Relaxed structures from a DFT study of an N dangling bond (backed by three Ga) near the interface of Al2SiO5 on GaN(0001)

They can include metastable forms and reference structures, such as a clean host or a free molecule. Learned potentials proposed many of the starting structures, and made any amorphous part.

A reaction's end (Al30Ga75H6N75O76Si15), relaxed in r2SCAN:
277
Lattice="11.4785 0 0 -0.4415 11.47 0 0.5053 -0.5656 23.5528" pbc="T T T"
N 3.58 0.93 0.037
N 0.464 1.66 0.076
N 2.693 3.964 0.095
N 8.07 5.553 0.083
N 10.28 7.844 0.085
N 7.232 8.607 0.092
N 0.983 10.136 0.058
N 9.373 10.867 0.088
Ga 8.451 0.72 0.508
Ga 5.38 1.504 0.492
Ga 7.57 3.733 0.557
Ga 4.503 4.514 0.59
Ga 1.41 5.295 0.637
Ga 9.872 6.001 0.623
Ga 6.684 6.82 0.643
Ga 3.619 7.536 0.562
Ga 5.834 9.835 0.588
Ga 2.798 10.569 0.622
Ga 2.237 2.196 0.699
Ga 10.686 3.001 0.662
Ga 0.58 8.331 0.678
Ga 8.938 9.079 0.747
Ga -0.342 11.379 0.734
N 8.466 0.686 2.489
N 5.392 1.448 2.478
N 7.595 3.74 2.523
N 5.839 9.883 2.548
N 2.288 2.193 2.623
N 10.687 2.979 2.605
N 4.506 4.497 2.56
N 1.422 5.295 2.589
N 9.822 6.037 2.579
N 6.717 6.807 2.596
N 3.61 7.562 2.552
N 0.558 8.334 2.608
N 2.748 10.623 2.576
N -0.352 11.378 2.65
N 8.945 9.099 2.659
Ga 6.709 0.191 3.179
Ga 3.642 0.93 3.207
Ga 8.906 2.467 3.182
Ga 5.83 3.229 3.17
Ga 2.746 3.998 3.203
Ga 11.139 4.766 3.226
Ga 8.043 5.524 3.193
Ga 4.94 6.287 3.184
Ga 1.878 7.06 3.248
Ga 10.271 7.813 3.247
Ga 7.151 8.592 3.217
Ga 4.071 9.342 3.192
Ga 9.345 10.898 3.241
Ga 0.525 1.7 3.262
Ga 0.996 10.116 3.255
N 6.718 0.184 5.14
N 8.922 2.463 5.138
N 5.832 3.231 5.128
N 8.047 5.525 5.149
N 4.944 6.29 5.141
N 3.63 0.933 5.164
N 0.536 1.694 5.206
N 2.741 3.989 5.161
N 11.142 4.759 5.17
N 1.866 7.062 5.191
N 10.266 7.828 5.191
N 7.154 8.594 5.168
N 4.068 9.352 5.154
N 0.985 10.122 5.199
N 9.362 10.891 5.184
Ga 11.57 -0.09 5.844
Ga 8.48 0.691 5.804
Ga 5.39 1.457 5.787
Ga 2.309 2.21 5.82
Ga 10.685 2.977 5.796
Ga 7.596 3.737 5.773
Ga 4.509 4.51 5.778
Ga 1.43 5.271 5.805
Ga 9.816 6.036 5.788
Ga 6.706 6.8 5.776
Ga 3.641 7.568 5.805
Ga 0.554 8.342 5.84
Ga 8.922 9.099 5.806
Ga 5.827 9.868 5.796
Ga 2.753 10.62 5.83
N 5.38 1.463 7.732
N 10.695 2.977 7.745
N 7.6 3.733 7.725
N 4.502 4.512 7.729
N 9.831 6.039 7.729
N 6.703 6.798 7.725
N 3.644 7.564 7.749
N 5.825 9.87 7.749
N 11.564 -0.097 7.807
N 8.496 0.687 7.752
N 2.303 2.203 7.788
N 1.435 5.275 7.75
N 0.567 8.358 7.791
N 8.929 9.093 7.759
N 2.746 10.616 7.793
Ga 8.05 5.535 8.314
Ga 6.715 0.197 8.35
Ga 3.639 0.922 8.418
Ga 0.521 1.696 8.402
Ga 8.934 2.474 8.381
Ga 5.821 3.249 8.367
Ga 2.752 4.005 8.397
Ga 11.151 4.759 8.365
Ga 4.943 6.281 8.405
Ga 1.89 7.058 8.398
Ga 10.274 7.824 8.374
Ga 7.152 8.581 8.369
Ga 4.069 9.328 8.433
Ga 9.346 10.866 8.437
Ga 0.989 10.137 8.483
N 8.074 5.55 10.239
N 6.71 0.228 10.271
N 8.947 2.491 10.34
N 5.814 3.266 10.312
N 11.168 4.755 10.315
N 1.899 7.055 10.329
N 10.31 7.814 10.31
N 7.141 8.57 10.308
N 3.637 0.915 10.387
N 0.502 1.691 10.365
N 2.742 4.004 10.364
N 4.939 6.26 10.362
N 4.069 9.3 10.383
N 9.306 10.853 10.419
N 0.978 10.169 10.499
Ga 5.403 1.466 10.941
Ga 2.287 2.205 10.891
Ga 7.597 3.796 10.855
Ga 9.831 6.04 10.858
Ga 6.717 6.779 10.894
Ga 5.843 9.886 10.902
Ga 8.436 0.715 10.97
Ga 10.698 3.005 10.981
Ga 4.502 4.509 11.046
Ga 1.436 5.3 10.961
Ga 0.585 8.32 10.955
Ga 8.907 9.013 11.018
Ga 11.484 -0.066 11.058
Ga 3.643 7.525 11.119
Ga 2.816 10.592 11.121
H 9.007 8.613 12.49
O 5.994 10.365 12.608
O 7.569 3.838 12.702
O 9.796 5.678 12.703
O 6.839 6.41 12.679
O 8.345 1.098 12.835
O 5.453 1.821 12.798
O 2.234 2.096 12.753
O 0.978 8.18 12.766
O 11.083 0.377 12.908
O 11.104 3.158 12.884
O 4.163 4.168 12.91
O 1.193 5.459 12.859
O 3.578 7.084 12.897
O 3.309 10.437 12.885
Al 7.107 2.271 13.412
Al 0.615 1.779 13.515
Al 11.148 4.834 13.481
Al 8.193 5.433 13.508
Al 3.869 2.247 13.605
Al 2.154 6.67 13.789
Al 9.499 0.196 13.889
O 8.138 10.103 13.98
Si 6.452 10.092 14.091
Si 0.558 8.832 14.189
Al 6.354 7.051 14.284
Si 4.284 4.772 14.441
O 1.331 10.225 14.434
Si 2.877 10.802 14.378
O 10.498 8.895 14.462
O 3.462 0.901 14.647
O 8.131 7.042 14.613
O 5.948 8.661 14.62
O 5.567 5.604 14.846
Al 8.836 8.644 14.823
O 8.767 4.472 14.872
O 7.095 2.417 15.08
O 4.096 3.261 15.132
O 2.958 5.526 15.09
O 1.157 7.554 15.094
O 6.482 -0.27 15.159
O 0.775 1.711 15.19
O 11.222 5.231 15.251
O 9.71 0.767 15.47
O 3.557 10.276 15.837
Si 9.788 4.754 16.014
Al 0.092 6.757 16.435
O 8.631 9.294 16.375
Al 1.057 0.771 16.547
Al 5.616 -0.356 16.649
Si 6.655 2.446 16.575
Al 3.591 2.412 16.742
O 5.287 1.53 16.837
O 10.139 3.379 16.853
O 1.826 3.493 16.893
Al 2.797 5.056 16.946
O 9.714 6.146 16.892
O 0.764 10.535 16.864
Al 9.483 1.355 17.03
O 6.595 3.899 17.221
O 2.676 0.96 17.29
O 1.456 6.157 17.414
O 11.171 8.133 17.445
Al 2.663 10.626 17.39
O 7.756 1.606 17.52
Al 0.296 3.201 17.632
O 3.878 6.619 17.662
O 6.708 6.752 17.662
O 4.002 3.891 17.758
Si 8.158 9.713 17.803
O 6.546 10.153 17.759
O 11.33 1.366 17.851
Si 0.398 9.417 17.997
O 9.373 -0.272 18.232
Al 8.437 6.706 18.188
O 2.036 9.053 18.213
O 4.217 10.806 18.211
Al 2.395 7.311 18.442
Si 5.322 6.894 18.468
Al 5.552 4.089 18.595
O 8.472 8.436 18.754
O 11.436 3.984 19.15
O 8.974 5.175 19.095
O 5.022 8.297 19.232
Al 5.445 10.051 19.206
O 11.256 10.217 19.219
Al 10.755 0.172 19.254
Al 7.557 1.727 19.383
O 9.237 2.436 19.381
O 5.359 5.605 19.534
O 6.23 2.842 19.641
Si 9.865 3.969 19.584
H 7.384 6.796 19.946
O 7.097 0.095 19.991
O 2.044 6.95 20.046
H 7.795 6.193 20.082
O 10.697 0.88 20.931
O 5.319 10.031 21.075
O 10.151 3.768 21.24
O 1.759 -0.377 21.318
O 7.701 2.036 21.326
O 1.437 2.554 21.328
O 2.316 4.727 21.322
O 9.369 7.306 21.348
O 8.014 9.831 21.344
O 4.626 2.662 21.405
O 2.908 9.023 21.38
Si 6.261 2.972 21.499
O 6.694 4.527 21.497
Al 5.627 5.9 21.536
O 0.267 6.018 21.479
Si 2.393 6.359 21.498
O 4.02 6.69 21.511
O 6.272 7.56 21.48
O 0.217 8.646 21.468
Si 6.735 10.788 21.481
Al 9.459 2.118 21.566
Al 0.47 4.218 21.569
Al 4.585 8.456 21.596
Al 0.844 0.982 21.773
Al 3.057 3.211 21.8
Al 7.902 8.136 21.759
Si 1.507 9.587 21.836
Si 10.864 7.312 21.882
H 4.027 0.35 22.57
H 8.534 5.001 22.616
H 9.89 10.221 22.622
N 7.169 -0.341 23.254
N 6.319 2.702 23.411
N 2.3 6.522 23.384
N 9.466 1.928 23.451
N 11.684 4.163 23.515
N 5.457 5.719 23.548
N 4.605 8.752 23.537

A reaction's end (Al30Ga75H6N75O76Si15), relaxed in HSE06:
277
Lattice="11.4785 0 0 -0.4415 11.47 0 0.5053 -0.5656 23.5528" pbc="T T T"
N 3.578 0.933 0.046
N 4.948 6.286 0.006
N 0.463 1.661 0.081
N 2.692 3.966 0.107
N 8.069 5.554 0.092
N 10.28 7.846 0.098
N 7.229 8.605 0.102
N 0.981 10.139 0.071
N 9.37 10.868 0.094
Ga 8.45 0.723 0.504
Ga 5.379 1.504 0.494
Ga 7.571 3.731 0.554
Ga 4.503 4.514 0.594
Ga 1.412 5.3 0.644
Ga 9.868 6.005 0.634
Ga 3.617 7.538 0.565
Ga 5.834 9.837 0.591
Ga 2.797 10.572 0.629
Ga 2.235 2.198 0.706
Ga 10.682 3.001 0.661
Ga 6.681 6.819 0.651
Ga 0.581 8.334 0.685
Ga -0.346 11.383 0.738
Ga 8.935 9.082 0.753
N 8.463 0.689 2.487
N 5.391 1.449 2.48
N 7.594 3.74 2.523
N 2.286 2.195 2.629
N 10.684 2.981 2.605
N 4.506 4.498 2.564
N 1.421 5.297 2.595
N 9.82 6.04 2.587
N 6.715 6.808 2.602
N 3.608 7.564 2.555
N 0.556 8.336 2.614
N 5.838 9.884 2.55
N 2.747 10.625 2.582
N 8.942 9.102 2.664
N -0.355 11.381 2.653
Ga 6.708 0.192 3.179
Ga 3.641 0.932 3.209
Ga 8.905 2.468 3.182
Ga 5.829 3.23 3.169
Ga 2.746 4 3.205
Ga 11.138 4.767 3.226
Ga 8.04 5.524 3.195
Ga 4.938 6.288 3.186
Ga 10.268 7.816 3.25
Ga 7.149 8.594 3.219
Ga 4.071 9.344 3.194
Ga 9.342 10.901 3.241
Ga 0.523 1.703 3.263
Ga 1.877 7.063 3.25
Ga 0.994 10.119 3.257
N 6.716 0.186 5.139
N 8.92 2.464 5.137
N 5.83 3.232 5.128
N 4.942 6.292 5.142
N 3.629 0.934 5.165
N 0.534 1.697 5.206
N 2.74 3.991 5.162
N 11.14 4.76 5.17
N 8.044 5.525 5.15
N 1.865 7.064 5.192
N 10.264 7.83 5.192
N 7.152 8.596 5.169
N 4.066 9.354 5.154
N 0.983 10.124 5.2
N 9.359 10.893 5.183
Ga 11.568 -0.087 5.84
Ga 8.477 0.693 5.802
Ga 5.389 1.458 5.785
Ga 2.308 2.211 5.817
Ga 10.682 2.978 5.793
Ga 7.594 3.737 5.771
Ga 4.507 4.511 5.777
Ga 1.429 5.272 5.802
Ga 9.814 6.037 5.785
Ga 6.704 6.801 5.774
Ga 3.64 7.57 5.804
Ga 0.552 8.344 5.837
Ga 8.92 9.101 5.804
Ga 5.825 9.87 5.795
Ga 2.752 10.622 5.828
N 8.492 0.69 7.749
N 5.379 1.464 7.731
N 10.693 2.978 7.741
N 7.597 3.734 7.722
N 4.5 4.512 7.727
N 1.433 5.276 7.746
N 9.828 6.04 7.725
N 6.701 6.799 7.723
N 3.642 7.566 7.746
N 5.822 9.872 7.747
N 11.562 -0.094 7.803
N 2.302 2.205 7.784
N 0.565 8.36 7.786
N 8.926 9.096 7.755
N 2.744 10.618 7.79
Ga 6.712 0.198 8.348
Ga 8.048 5.535 8.308
Ga 3.638 0.925 8.412
Ga 0.52 1.699 8.395
Ga 8.932 2.476 8.376
Ga 5.819 3.25 8.364
Ga 2.75 4.006 8.392
Ga 11.149 4.761 8.358
Ga 4.941 6.282 8.4
Ga 1.886 7.06 8.389
Ga 10.271 7.826 8.366
Ga 7.149 8.583 8.364
Ga 4.066 9.33 8.429
Ga 9.344 10.869 8.43
Ga 0.986 10.14 8.476
N 8.072 5.548 10.232
N 6.707 0.23 10.27
N 8.947 2.494 10.334
N 5.813 3.267 10.308
N 11.166 4.756 10.305
N 1.894 7.056 10.319
N 10.307 7.814 10.3
N 7.137 8.571 10.302
N 3.637 0.919 10.38
N 0.502 1.694 10.357
N 2.738 4.006 10.357
N 4.937 6.26 10.356
N 4.067 9.301 10.379
N 9.304 10.858 10.409
N 0.974 10.172 10.488
Ga 9.829 6.041 10.847
Ga 5.402 1.47 10.938
Ga 2.285 2.207 10.886
Ga 7.596 3.796 10.852
Ga 6.717 6.778 10.885
Ga 0.582 8.323 10.944
Ga 5.84 9.887 10.899
Ga 11.482 -0.061 11.046
Ga 8.434 0.719 10.962
Ga 10.699 3.007 10.973
Ga 4.497 4.508 11.037
Ga 1.432 5.302 10.952
Ga 8.905 9.016 11.001
Ga 3.636 7.523 11.106
Ga 2.812 10.595 11.109
H 9.014 8.623 12.479
O 5.988 10.354 12.608
O 2.232 2.096 12.746
O 7.569 3.835 12.699
O 9.796 5.673 12.688
O 6.851 6.408 12.668
O 8.34 1.098 12.826
O 5.453 1.827 12.796
O 1.185 5.46 12.847
O 0.969 8.185 12.753
O 11.079 0.385 12.895
O 11.109 3.161 12.874
O 4.158 4.165 12.903
O 3.563 7.078 12.881
O 3.291 10.458 12.876
Al 7.107 2.272 13.415
Al 0.614 1.78 13.509
Al 11.143 4.834 13.473
Al 8.2 5.432 13.498
Al 3.865 2.247 13.6
Al 2.151 6.66 13.779
Al 9.496 0.198 13.877
O 8.142 10.103 13.967
Si 6.458 10.084 14.085
Si 0.558 8.823 14.18
Al 6.365 7.044 14.271
Si 4.284 4.77 14.43
O 1.336 10.209 14.438
Si 2.871 10.807 14.372
O 10.499 8.888 14.456
O 3.45 0.905 14.643
O 8.137 7.038 14.601
O 5.963 8.651 14.608
O 5.565 5.604 14.823
Al 8.837 8.642 14.812
O 8.783 4.476 14.859
O 7.105 2.409 15.086
O 4.101 3.261 15.123
O 2.961 5.52 15.082
O 1.156 7.542 15.075
O 6.492 -0.287 15.162
O 0.769 1.701 15.183
O 11.225 5.234 15.243
O 9.705 0.763 15.457
O 3.561 10.285 15.825
Si 9.797 4.756 16.005
Al 0.101 6.755 16.427
O 8.619 9.29 16.361
Al 1.075 0.778 16.544
Al 5.619 -0.361 16.642
Si 6.667 2.437 16.58
Al 3.604 2.409 16.732
O 5.3 1.521 16.834
O 10.142 3.382 16.842
O 1.828 3.486 16.885
Al 2.799 5.046 16.938
O 9.723 6.141 16.888
O 0.788 10.545 16.868
Al 9.485 1.322 17.022
O 6.591 3.883 17.23
O 2.691 0.964 17.287
O 1.465 6.157 17.406
O 11.189 8.139 17.423
Al 2.672 10.625 17.379
O 7.771 1.61 17.533
Al 0.291 3.197 17.612
O 3.884 6.605 17.667
O 6.713 6.734 17.676
O 11.327 1.361 17.838
O 4.002 3.883 17.751
Si 8.164 9.701 17.794
O 6.557 10.149 17.769
Si 0.416 9.416 17.986
O 9.387 -0.286 18.22
Al 8.444 6.696 18.185
O 2.048 9.046 18.201
O 4.226 10.793 18.199
Al 2.404 7.303 18.441
Si 5.326 6.879 18.474
Al 5.546 4.08 18.599
O 8.485 8.424 18.737
O 11.438 3.976 19.127
O 8.989 5.181 19.103
Al 10.766 0.165 19.245
O 5.028 8.285 19.224
Al 5.448 10.033 19.201
O 11.271 10.215 19.206
Al 7.557 1.732 19.399
O 9.237 2.443 19.414
O 5.355 5.595 19.538
Si 9.881 3.974 19.581
O 6.223 2.839 19.652
O 7.109 0.098 20.007
H 7.382 6.789 19.957
O 2.051 6.949 20.046
H 7.811 6.196 20.098
O 10.708 0.881 20.92
O 5.321 10.022 21.065
O 10.176 3.778 21.237
O 1.758 -0.377 21.334
O 7.697 2.048 21.335
O 1.44 2.561 21.348
O 2.313 4.731 21.34
O 4.623 2.673 21.416
O 9.376 7.308 21.367
O 2.903 9.02 21.398
O 8.006 9.817 21.353
Al 9.464 2.128 21.544
Si 6.257 2.976 21.507
O 6.684 4.531 21.509
Al 5.618 5.9 21.548
O 0.294 6.035 21.502
Si 2.379 6.365 21.506
O 4.013 6.691 21.522
O 6.267 7.555 21.491
O 0.217 8.653 21.486
Si 6.734 10.778 21.482
Al 0.478 4.224 21.602
Al 4.581 8.454 21.611
Al 0.844 0.986 21.778
Al 3.058 3.219 21.815
Al 7.9 8.125 21.772
Si 10.869 7.319 21.899
Si 1.507 9.59 21.851
H 4.021 0.354 22.581
H 8.53 5.005 22.627
H 9.888 10.219 22.631
N 7.167 -0.344 23.253
N 9.467 1.93 23.44
N 6.318 2.702 23.417
N 2.3 6.527 23.395
N 11.682 4.17 23.533
N 4.604 8.756 23.547

A reaction's end (Al30Ga75H6N75O76Si15), relaxed in HSE06:
277
Lattice="11.4785 0 0 -0.4415 11.47 0 0.5053 -0.5656 23.5528" pbc="T T T"
N 3.577 0.932 0.047
N 4.948 6.286 0.008
N 0.462 1.661 0.082
N 2.692 3.966 0.108
N 8.068 5.553 0.093
N 10.28 7.845 0.099
N 7.229 8.605 0.104
N 0.981 10.139 0.072
N 9.37 10.867 0.095
Ga 8.449 0.723 0.505
Ga 5.378 1.504 0.495
Ga 7.571 3.731 0.556
Ga 4.503 4.514 0.595
Ga 1.411 5.3 0.645
Ga 9.867 6.005 0.635
Ga 3.617 7.538 0.566
Ga 5.833 9.836 0.592
Ga 2.796 10.572 0.63
Ga 2.234 2.197 0.707
Ga 10.682 3.001 0.662
Ga 6.68 6.819 0.652
Ga 0.58 8.333 0.686
Ga -0.346 11.382 0.739
Ga 8.934 9.081 0.754
N 8.463 0.689 2.489
N 5.391 1.449 2.481
N 7.594 3.74 2.524
N 2.285 2.195 2.63
N 10.684 2.98 2.606
N 4.505 4.498 2.565
N 1.42 5.297 2.596
N 9.819 6.039 2.588
N 6.715 6.807 2.603
N 3.607 7.564 2.556
N 0.556 8.335 2.615
N 5.838 9.884 2.551
N 2.746 10.624 2.583
N 8.942 9.101 2.665
N -0.355 11.38 2.654
Ga 6.707 0.192 3.18
Ga 3.64 0.932 3.21
Ga 8.904 2.467 3.183
Ga 5.829 3.229 3.171
Ga 2.745 3.999 3.206
Ga 11.137 4.767 3.227
Ga 8.039 5.523 3.196
Ga 4.937 6.288 3.187
Ga 7.148 8.594 3.22
Ga 4.07 9.343 3.195
Ga 9.341 10.901 3.242
Ga 0.522 1.702 3.264
Ga 1.877 7.062 3.251
Ga 10.268 7.816 3.251
Ga 0.994 10.119 3.258
N 6.715 0.186 5.14
N 8.919 2.464 5.138
N 5.83 3.231 5.129
N 4.941 6.291 5.143
N 3.628 0.934 5.166
N 0.534 1.696 5.207
N 2.739 3.991 5.163
N 11.139 4.76 5.17
N 8.043 5.525 5.151
N 1.864 7.064 5.193
N 10.263 7.83 5.193
N 7.151 8.595 5.17
N 4.066 9.353 5.156
N 0.982 10.124 5.201
N 9.358 10.893 5.184
Ga 11.567 -0.088 5.841
Ga 8.477 0.692 5.803
Ga 5.388 1.458 5.786
Ga 2.307 2.211 5.818
Ga 10.682 2.978 5.794
Ga 7.593 3.737 5.772
Ga 4.507 4.51 5.777
Ga 1.428 5.272 5.803
Ga 9.813 6.037 5.786
Ga 6.704 6.801 5.775
Ga 3.639 7.569 5.805
Ga 0.551 8.344 5.838
Ga 8.919 9.101 5.805
Ga 5.824 9.869 5.796
Ga 2.751 10.622 5.829
N 5.378 1.464 7.732
N 10.692 2.978 7.742
N 7.597 3.734 7.723
N 4.5 4.512 7.728
N 1.432 5.276 7.747
N 9.828 6.04 7.726
N 6.701 6.799 7.724
N 3.642 7.565 7.747
N 5.822 9.872 7.748
N 11.561 -0.094 7.804
N 8.492 0.689 7.75
N 2.301 2.205 7.785
N 0.564 8.36 7.787
N 8.925 9.096 7.756
N 2.743 10.618 7.792
Ga 6.711 0.198 8.349
Ga 8.047 5.535 8.309
Ga 3.637 0.925 8.414
Ga 0.52 1.699 8.396
Ga 8.932 2.476 8.377
Ga 5.819 3.249 8.365
Ga 2.749 4.006 8.393
Ga 11.149 4.76 8.358
Ga 4.941 6.282 8.401
Ga 1.886 7.059 8.39
Ga 10.27 7.826 8.366
Ga 7.149 8.582 8.365
Ga 4.066 9.33 8.43
Ga 9.343 10.869 8.431
Ga 0.986 10.139 8.477
N 8.072 5.548 10.233
N 6.707 0.229 10.271
N 8.947 2.493 10.335
N 5.813 3.267 10.309
N 11.166 4.755 10.306
N 1.893 7.056 10.32
N 10.307 7.814 10.302
N 7.137 8.571 10.303
N 3.636 0.919 10.381
N 0.502 1.693 10.358
N 2.738 4.005 10.358
N 4.937 6.259 10.357
N 4.066 9.3 10.38
N 9.303 10.858 10.41
N 0.974 10.172 10.489
Ga 9.829 6.04 10.847
Ga 5.401 1.47 10.939
Ga 2.285 2.207 10.887
Ga 7.596 3.796 10.853
Ga 6.716 6.778 10.886
Ga 0.581 8.322 10.945
Ga 5.839 9.887 10.899
Ga 11.481 -0.061 11.047
Ga 8.434 0.719 10.963
Ga 10.698 3.007 10.974
Ga 4.497 4.508 11.038
Ga 1.431 5.302 10.953
Ga 8.905 9.016 11.001
Ga 3.636 7.523 11.107
Ga 2.811 10.595 11.11
H 9.015 8.624 12.48
O 5.987 10.354 12.609
O 2.232 2.096 12.748
O 7.569 3.835 12.7
O 9.796 5.673 12.689
O 6.851 6.408 12.67
O 8.339 1.098 12.828
O 5.452 1.827 12.796
O 1.185 5.46 12.848
O 0.969 8.184 12.755
O 11.079 0.385 12.896
O 11.109 3.16 12.875
O 4.158 4.165 12.905
O 3.563 7.078 12.882
O 3.291 10.458 12.877
Al 7.107 2.272 13.416
Al 0.613 1.78 13.51
Al 11.143 4.834 13.474
Al 8.199 5.431 13.499
Al 3.865 2.247 13.601
Al 2.15 6.659 13.779
Al 9.496 0.198 13.878
O 8.141 10.102 13.967
Si 6.457 10.084 14.086
Si 0.557 8.822 14.181
Al 6.365 7.044 14.272
Si 4.283 4.769 14.431
O 1.336 10.208 14.439
Si 2.87 10.806 14.373
O 10.499 8.888 14.457
O 3.45 0.904 14.644
O 8.137 7.038 14.602
O 5.963 8.651 14.61
O 5.565 5.604 14.824
Al 8.837 8.643 14.812
O 8.783 4.476 14.86
O 7.104 2.41 15.087
O 4.101 3.261 15.125
O 2.96 5.521 15.083
O 1.155 7.541 15.076
O 6.491 -0.286 15.162
O 0.769 1.701 15.184
O 11.225 5.233 15.244
O 9.704 0.764 15.458
O 3.561 10.285 15.826
Si 9.797 4.755 16.006
Al 0.101 6.755 16.428
O 8.62 9.292 16.361
Al 1.075 0.779 16.546
Al 5.619 -0.361 16.643
Si 6.666 2.437 16.581
Al 3.605 2.409 16.734
O 5.3 1.521 16.835
O 10.142 3.382 16.843
O 1.827 3.486 16.888
Al 2.799 5.046 16.94
O 9.722 6.141 16.89
O 0.788 10.545 16.87
Al 9.486 1.324 17.023
O 6.592 3.883 17.231
O 2.691 0.964 17.289
O 1.465 6.157 17.407
O 11.189 8.139 17.424
Al 2.672 10.625 17.38
O 7.77 1.61 17.534
Al 0.291 3.197 17.614
O 3.883 6.606 17.669
O 6.713 6.733 17.678
O 11.327 1.361 17.84
O 4.002 3.883 17.752
Si 8.163 9.702 17.795
O 6.557 10.15 17.769
Si 0.416 9.416 17.987
O 9.387 -0.284 18.221
Al 8.444 6.696 18.186
O 2.048 9.046 18.203
O 4.226 10.793 18.2
Al 2.404 7.303 18.443
Si 5.326 6.88 18.476
Al 5.546 4.08 18.601
O 8.484 8.425 18.737
O 11.437 3.977 19.129
O 8.988 5.182 19.105
Al 10.766 0.165 19.246
O 5.028 8.286 19.225
Al 5.448 10.034 19.202
O 11.271 10.215 19.207
Al 7.556 1.732 19.399
O 9.236 2.443 19.415
O 5.355 5.595 19.541
Si 9.88 3.975 19.583
O 6.223 2.839 19.654
O 7.106 0.097 20.007
H 7.385 6.797 19.957
O 2.05 6.948 20.047
H 7.808 6.2 20.099
O 10.707 0.882 20.921
O 5.319 10.023 21.067
O 10.174 3.778 21.238
O 1.757 -0.377 21.335
O 7.697 2.047 21.336
O 1.439 2.56 21.349
O 2.312 4.731 21.341
O 4.623 2.672 21.417
O 9.375 7.309 21.369
O 2.902 9.019 21.4
O 8.005 9.817 21.354
Al 9.463 2.128 21.546
Si 6.257 2.976 21.508
O 6.684 4.53 21.51
Al 5.618 5.9 21.55
O 0.29 6.033 21.502
Si 2.38 6.365 21.507
O 4.013 6.691 21.523
O 6.266 7.556 21.493
O 0.216 8.652 21.487
Si 6.732 10.778 21.484
Al 0.477 4.224 21.603
Al 4.581 8.455 21.613
Al 0.844 0.986 21.779
Al 3.057 3.219 21.816
Al 7.899 8.126 21.773
Si 10.868 7.318 21.899
Si 1.506 9.589 21.853
H 4.02 0.354 22.582
H 8.529 5.004 22.627
H 9.887 10.218 22.632
N 7.166 -0.344 23.255
N 9.467 1.929 23.441
N 6.317 2.701 23.418
N 2.299 6.526 23.395
N 11.681 4.169 23.534
N 4.604 8.756 23.548
